Relaxed structures from a DFT study of Ag on Zr's site at the prismatic ⟨a⟩ edge dislocation in Zr (P63/mmc)

They can include metastable forms and reference structures, such as a clean host or a free molecule. Learned potentials proposed many of the starting structures, and made any amorphous part.

The defect in the perfect supercell (AgZr255), relaxed in PBEsol with the first 38 atoms held:
256
Lattice="25.4644 0 0 12.7322 22.0528 0 0 0 10.2462" pbc="T T T"
Zr 12.732 1.838 0
Zr 12.732 7.351 0
Zr 11.141 10.108 0
Zr 14.324 10.108 0
Zr 19.098 12.864 0
Zr 31.83 12.864 0
Zr 23.873 15.621 0
Zr 27.056 15.621 0
Zr 25.464 18.377 0
Zr 12.732 3.676 2.562
Zr 12.732 9.189 2.562
Zr 7.958 11.945 2.562
Zr 17.507 11.945 2.562
Zr 22.281 14.702 2.562
Zr 25.464 14.702 2.562
Zr 28.648 14.702 2.562
Zr 23.873 17.459 2.562
Zr 27.056 17.459 2.562
Zr 25.464 20.215 2.562
Zr 12.732 1.838 5.123
Zr 12.732 7.351 5.123
Zr 11.141 10.108 5.123
Zr 14.324 10.108 5.123
Zr 19.098 12.864 5.123
Zr 31.83 12.864 5.123
Zr 23.873 15.621 5.123
Zr 27.056 15.621 5.123
Zr 25.464 18.377 5.123
Zr 12.732 3.676 7.685
Zr 12.732 9.189 7.685
Zr 7.958 11.945 7.685
Zr 17.507 11.945 7.685
Zr 22.281 14.702 7.685
Zr 25.464 14.702 7.685
Zr 28.648 14.702 7.685
Zr 23.873 17.459 7.685
Zr 27.056 17.459 7.685
Zr 25.464 20.215 7.685
Zr 6.35 1.847 -0.001
Zr 9.539 1.838 0
Zr 15.927 1.838 0
Zr 19.115 1.848 0.001
Ag 25.465 1.838 0
Zr 3.142 1.878 0
Zr 22.323 1.881 0.001
Zr 23.857 4.541 0
Zr 27.072 4.54 0.001
Zr 4.77 4.592 -0.001
Zr 7.955 4.597 0
Zr 11.14 4.593 0
Zr 14.326 4.594 0
Zr 17.511 4.599 0.001
Zr 20.696 4.593 0.001
Zr 6.367 7.347 0
Zr 19.099 7.348 0
Zr 22.283 7.333 0
Zr 25.464 7.315 0
Zr 28.646 7.333 -0.001
Zr 9.549 7.351 0
Zr 15.916 7.352 0
Zr 7.956 10.108 0
Zr 17.509 10.108 0.001
Zr 20.696 10.099 0
Zr 23.876 10.094 0.001
Zr 27.054 10.093 0
Zr 30.233 10.099 0
Zr 9.55 12.867 0
Zr 12.733 12.865 0
Zr 15.917 12.866 0
Zr 22.283 12.861 0
Zr 25.465 12.86 0
Zr 28.647 12.861 0
Zr 11.147 15.622 0
Zr 14.322 15.623 0
Zr 17.502 15.631 0
Zr 20.688 15.624 0
Zr 30.243 15.625 0.001
Zr 33.428 15.63 0
Zr 12.734 18.384 0
Zr 15.9 18.388 0
Zr 19.087 18.387 0
Zr 22.278 18.38 0
Zr 28.653 18.381 0
Zr 31.844 18.388 0
Zr 35.031 18.387 0.001
Zr 20.676 21.14 0
Zr 23.87 21.135 0
Zr 27.061 21.136 0.001
Zr 30.255 21.141 0
Zr 36.663 21.147 0.001
Zr 17.476 21.153 0
Zr 33.455 21.154 -0.001
Zr 1.563 0.932 2.536
Zr 23.898 0.933 2.539
Zr 25.461 3.644 2.537
Zr 4.754 0.926 2.556
Zr 7.946 0.918 2.563
Zr 11.136 0.919 2.561
Zr 14.326 0.919 2.562
Zr 17.516 0.919 2.564
Zr 20.706 0.927 2.556
Zr 3.193 3.682 2.58
Zr 6.378 3.679 2.564
Zr 9.55 3.675 2.562
Zr 15.913 3.676 2.561
Zr 19.085 3.681 2.567
Zr 22.267 3.684 2.579
Zr 4.783 6.44 2.564
Zr 7.96 6.434 2.563
Zr 11.14 6.432 2.561
Zr 14.322 6.432 2.561
Zr 17.501 6.435 2.564
Zr 20.678 6.441 2.566
Zr 23.873 6.413 2.556
Zr 27.051 6.411 2.557
Zr 6.366 9.19 2.562
Zr 9.549 9.189 2.561
Zr 15.914 9.189 2.562
Zr 19.097 9.19 2.561
Zr 22.285 9.18 2.563
Zr 25.463 9.175 2.559
Zr 28.641 9.179 2.563
Zr 11.14 11.945 2.561
Zr 14.324 11.944 2.561
Zr 20.69 11.943 2.561
Zr 23.873 11.939 2.561
Zr 27.054 11.94 2.56
Zr 30.237 11.941 2.562
Zr 9.548 14.7 2.561
Zr 12.732 14.696 2.563
Zr 15.916 14.699 2.561
Zr 19.096 14.704 2.561
Zr 31.832 14.704 2.561
Zr 11.138 17.445 2.566
Zr 14.326 17.444 2.565
Zr 17.501 17.466 2.563
Zr 20.684 17.462 2.56
Zr 30.243 17.462 2.561
Zr 33.426 17.467 2.563
Zr 12.732 20.198 2.579
Zr 15.898 20.226 2.555
Zr 19.086 20.221 2.558
Zr 22.275 20.216 2.56
Zr 28.653 20.217 2.561
Zr 31.841 20.221 2.558
Zr 35.029 20.226 2.556
Zr 3.158 1.823 5.123
Zr 6.35 1.838 5.122
Zr 9.542 1.838 5.123
Zr 15.923 1.838 5.123
Zr 19.116 1.839 5.124
Zr 22.306 1.823 5.123
Zr 25.465 1.838 5.123
Zr 4.779 4.597 5.122
Zr 7.961 4.595 5.123
Zr 11.141 4.593 5.124
Zr 14.325 4.594 5.123
Zr 17.505 4.596 5.124
Zr 20.686 4.597 5.124
Zr 23.899 4.581 5.123
Zr 27.03 4.58 5.124
Zr 22.29 7.337 5.124
Zr 28.639 7.336 5.122
Zr 6.368 7.354 5.123
Zr 9.551 7.352 5.123
Zr 15.914 7.353 5.123
Zr 19.097 7.354 5.123
Zr 25.465 7.352 5.124
Zr 7.957 10.109 5.124
Zr 17.508 10.109 5.123
Zr 20.694 10.102 5.123
Zr 23.876 10.107 5.123
Zr 27.053 10.107 5.123
Zr 30.235 10.101 5.123
Zr 9.549 12.866 5.123
Zr 12.733 12.862 5.123
Zr 15.917 12.865 5.123
Zr 22.282 12.863 5.123
Zr 25.465 12.865 5.123
Zr 28.647 12.863 5.123
Zr 11.141 15.618 5.124
Zr 14.326 15.618 5.123
Zr 17.504 15.627 5.123
Zr 20.689 15.622 5.123
Zr 30.241 15.624 5.123
Zr 33.427 15.628 5.123
Zr 12.733 18.372 5.123
Zr 15.908 18.393 5.123
Zr 19.099 18.381 5.123
Zr 22.282 18.377 5.123
Zr 28.648 18.378 5.123
Zr 31.832 18.382 5.123
Zr 35.023 18.392 5.124
Zr 17.507 21.134 5.123
Zr 20.687 21.133 5.123
Zr 23.872 21.134 5.123
Zr 27.059 21.134 5.124
Zr 30.243 21.133 5.123
Zr 33.424 21.135 5.123
Zr 14.325 21.164 5.122
Zr 36.605 21.163 5.123
Zr 1.564 0.934 7.707
Zr 4.754 0.926 7.69
Zr 7.946 0.918 7.683
Zr 11.136 0.919 7.685
Zr 14.326 0.919 7.685
Zr 17.515 0.919 7.684
Zr 20.707 0.927 7.691
Zr 23.898 0.934 7.71
Zr 25.463 3.643 7.709
Zr 3.195 3.683 7.668
Zr 6.378 3.68 7.68
Zr 9.55 3.675 7.686
Zr 15.913 3.676 7.685
Zr 19.084 3.68 7.683
Zr 22.268 3.682 7.667
Zr 4.783 6.44 7.68
Zr 7.961 6.434 7.683
Zr 11.14 6.432 7.685
Zr 14.322 6.432 7.685
Zr 17.501 6.435 7.683
Zr 20.678 6.44 7.681
Zr 23.874 6.411 7.691
Zr 27.052 6.412 7.691
Zr 6.366 9.189 7.686
Zr 9.549 9.188 7.685
Zr 15.914 9.189 7.685
Zr 19.096 9.19 7.686
Zr 22.285 9.18 7.684
Zr 25.463 9.175 7.688
Zr 28.64 9.179 7.683
Zr 11.14 11.944 7.685
Zr 14.324 11.944 7.685
Zr 20.691 11.942 7.685
Zr 23.873 11.939 7.686
Zr 27.054 11.939 7.686
Zr 30.237 11.941 7.685
Zr 9.548 14.7 7.685
Zr 12.732 14.696 7.683
Zr 15.916 14.7 7.685
Zr 19.096 14.704 7.685
Zr 31.832 14.704 7.685
Zr 11.138 17.445 7.682
Zr 14.325 17.444 7.681
Zr 17.5 17.467 7.683
Zr 20.684 17.462 7.686
Zr 30.243 17.462 7.687
Zr 33.426 17.466 7.684
Zr 12.731 20.2 7.667
Zr 15.897 20.227 7.69
Zr 19.085 20.221 7.688
Zr 22.274 20.217 7.686
Zr 28.653 20.217 7.687
Zr 31.841 20.222 7.688
Zr 35.028 20.226 7.691
Zr 14.268 21.148 10.245
